Simulation summary

CsKNaYCl₆ [F4̄3m] by r²SCAN → electron effective mass m* 1.50 m_0
BeO [P42/mnm], +2% biaxial strain in the (100) plane by mBEEF → electron effective mass m* 0.58 m_0
SnSi₄O₉ [C2] by GGA-PBEsol (remark: doubtful) → electron effective mass m* 1.54 m_0
Ba₂MgSO₆ [Fm3̄m] by mBJ → electron effective mass m* 0.46 m_0
SrPtCl₆ [R3̄m] by r2SCAN+D3(BJ) (remark: doubtful) → electron effective mass m* 0.42 m_0
CdAlCl₅ [Immm] by r²SCAN → electron effective mass m* 0.29 m_0
In4GaScN6 [Pmm2] by vdW-DF → electron effective mass m* 0.14 m_0
Pb₃CdS₂Se₂ [R3m] by GGA-PBEsol → electron effective mass m* 0.14 m_0
SnGe₃Se₃Te [Pm], (001)-plane biaxial strain: +2.4% by r2SCAN+rVV10 → electron effective mass m* 0.27 m_0
Si₂H₂Cl₄ [P2₁/c] by HSE (remark: doubtful) → electron effective mass m* 1.68 m_0
Y₃TaO₇ [Cmcm], [001], [100] shear strain component = +2.25% by GGA-PBEsol (remark: doubtful) → electron effective mass m* 0.97 m_0
BaCdAsF [P4/nmm], -0.75% uniaxial strain along [001] by LDA → electron effective mass m* 0.23 m_0
Hf₂SSe₃ [Pm] by LDA → electron effective mass m* 0.45 m_0
Cs₂AgCuTe₂ [P6̄m2] by r²SCAN → electron effective mass m* 0.12 m_0
Pb₃MgS₄ [P4/mmm], (001)-plane biaxial strain: +1% by HSE → electron effective mass m* 0.17 m_0
BaNbSbO₆ [P312] by GGA-PBEsol → electron effective mass m* 0.64 m_0
BiCuO₂ [R3̄m] by AM05+U → electron effective mass m* 0.44 m_0
KScSSe [R3m] by PBEsol+U+SOC → electron effective mass m* 0.64 m_0
Sr₁₀N₄SeS₃ [P1], -3% biaxial (010) strain at constant perpendicular cell length by MS0 → electron effective mass m* 0.35 m_0
C2H4N2Se2 [P21/c] by HSE06+D3 → electron effective mass m* 1.04 m_0
1T-hafnium disulphide, +2% strain applied along the [0001] axis by TASK → electron effective mass m* 0.63 m_0
LiIrS₂ [P3̄m1] by HISS → electron effective mass m* 0.53 m_0
CAl₄Br₆O [R3m] by HSEsol → electron effective mass m* 0.75 m_0
C₁₀H₂₂MnN₄O₁₆P₄ [P1̄], P = 5 GPa by rVV10 (remark: doubtful) → electron effective mass m* 5.30 m_0
SrVI₄ [P2/m] by r2SCAN+D3(BJ) (remark: doubtful) → electron effective mass m* 1.22 m_0
CaTlInPbBr6 [R3] by GGA-PBEsol (remark: doubtful) → electron effective mass m* 0.80 m_0
YCuSTe [P2₁/c], [010], [100] shear strain component = +2.25% by HSE → electron effective mass m* 0.50 m_0
AuSb3O6 [P2/m], at 5 GPa by WC → electron effective mass m* 1.09 m_0
LiAg₂TaSe₄ [I4̄] by GGA-PBEsol (remark: doubtful) → electron effective mass m* 0.78 m_0
C₄H₁₀Br₂CuN₁₀ [P1̄], P = 8 GPa by r2SCAN+D3(BJ) (remark: doubtful) → electron effective mass m* 4.83 m_0
Cd₅SeTe₄ [I4̄] by LDA → electron effective mass m* 0.04 m_0
SrHfPb₂O₆ [F4̄3m] by HSE → electron effective mass m* 0.37 m_0